Calculated properties

orthorhombic Li₂SiSe₂S (#36) / DFT-r2SCAN / splitting between the lowest and next conduction bands at the conduction band minimum: 0.43 eV / minimum VB1–VB2 splitting over states near the VBM: 0.00 eV / minimum eigenvalue of the hole effective-mass tensor: 0.61 m_e / largest principal effective mass of holes: 2.99 m_e / absolute VBM offset between spin channels: 0.00 eV / separation ΔE between the top valence band and the next lower band at the hole band edge: 0.02 eV
orthorhombic Hf (#38) / DFT-r2SCAN / net magnetic moment μ: 0.00 μ_B/atom
cubic intermetallic Ni₇Ga (#225) / DFT-r2SCAN / formation energy per atom: -0.12 eV/atom
monoclinic silver copper oxide (AgCu₂O₄) (#14), (110) facet / DFT-r2SCAN / workfunction: 5.94 eV